First-principles data

Formula & Symmetry & Functional & Near-Fermi-level density of states (DOS, window half-width ≈ 0.2 eV) [states/eV per atom] & Near-E_F spin polarization [%] & Largest local magnetic moment (spin contribution) [Bohr magnetons] \\
\hline
Co2GaY3 & P4/mmm, #123 & HSE06 & 0.405 & 2.97 & 1.702 \\